First-principles data

At the HISS level, O-site Cl in amorphous In-Ga mixed oxide ([In]:[Ga] = 1:5) (averaged over sites) (remark: a learned potential made the glass; not checked against measurements; the sites that gave a value needn't be typical) shows an energy of the oxygen vacancy filling reaction with half a molecule of Cl₂ (defect charge +2 unfilled and +1 filled, Fermi level at the conduction band minimum, negative if favoured) of -2.87 eV.